Computed values

At the HISS level, defect complex of C_O and H near the interface of amorphous HfO2 on amorphous In3GaZn2O8 (depth in a-In3GaZn2O8 = 6.4 Å, relative to interface 2) (remark: one site in one model; includes a wider rearrangement of the stack; the passivant doesn't stay bonded at the defect; not checked against measurements) shows an E_b(H) at constant q = +6 (vs. free H atom, E_b > 0 means bound) of 1.78 eV, an E_b(H) at constant q = +5 (vs. free H atom, E_b > 0 means bound) of 5.01 eV, an E_b(H) at E_F = E_V of a-In3GaZn2O8 (vs. free H atom, E_b > 0 means bound) of 6.20 eV, a hydrogen binding energy (positive when bound, relative to the free atom) for a midgap Fermi level in amorphous In3GaZn2O8 of 4.61 eV and a binding energy of H relative to a free H atom (positive if bound), Fermi level at the CBM of amorphous In3GaZn2O8 of 2.51 eV. According to r2SCAN meta-GGA, vacancy-mediated chromium diffusion in TiB2 [P6/mmm, #191] (substitutional on the Ti site, paired with V_Ti) has a net atomic charge of Cr from Bader analysis, lowest-energy state of 1.11 e, a magnetic moment of Cr in the lowest-energy state of 1.45 Bohr magnetons, a relaxation volume in the lowest-energy state of -4.6 Å3, a nearest chromium-boron separation in the lowest-energy state of 2.33 Å and a nearest chromium-titanium separation in the lowest-energy state of 3.01 Å. According to DD-PBE0, hydrogen interstitial (H_i) in a-In-Ga-Mg-O with In:Ga:Mg = 1:1:1 (average over sites) (remark: a learned potential made the glass; not checked against measurements) has a lowest single-hop barrier, charge +1, proton hopping to another O of 0.74 eV. According to RPBE-D3//r2SCAN+rVV10, acetic acid adsorbed on bare zinc-blende ZnS(110) (coverage 0.82 per nm², intact) (remark: the same calculation in r2SCAN+rVV10 missed its lab check) has a ΔE_ads (negative means binding) of -0.75 eV. At the r2SCAN + Landauer transport level, S at the Σ9 (114)[1-10] symmetric tilt grain boundary in bcc W (interstitial impurity, 4.69 impurity atoms per nm²) (remark: this method missed its lab check on pure metals' clean boundaries; the solute changed the boundary's structure; may not be converged) shows a ΔRA relative to the clean boundary of 0.53 fΩ m², a specific resistance (resistance × area) of 1.85 fΩ m², a mean electron reflection probability of 61.7 % and a ballistic Landauer conductance per unit area of 0.3329 ×10¹⁵ S/m². According to one-shot HSE06 on r2SCAN+rVV10 orbitals and geometries, a free-standing (110) film of 10 cation layers cut from rock salt (Fm-3m) AlN (2×2 cell, with 5 H2O taken up on each face per 46 Å² cell) (remark: not checked against measurements; some molecules are loosely bound and turn easily; sensitive to the arrangement of H; the k-mesh can miss a band edge) has an electron affinity from the bulk CBM, averaged over both surfaces of -2.49 eV. According to PW6B95-D3(BJ)//ωB97X-D3(BJ), the reaction of WO(NH2)F3 with NH3 to form WO(NH2)2F2 and HF in the gas phase (remark: the same calculation in ωB97M-V missed its lab check on transition metals' reaction enthalpies) has a reaction enthalpy ΔH_r (298 K) of 39.6 kJ/mol. At the r2SCAN+rVV10 on rescaled r2SCAN geometries level, F trapped at a vacancy of Ta in Ta4N5 [I4/m] (remark: not checked against measurements) shows a log₁₀ c_v for 50% F trapping at 100 °C (c_v in vacancies per host atom) of -13.4, a log₁₀ c_v for 50% F trapping at 400 °C (c_v in vacancies per host atom) of -7.6 and a log₁₀ c_v for 50% F trapping at 800 °C (c_v in vacancies per host atom) of -4.9.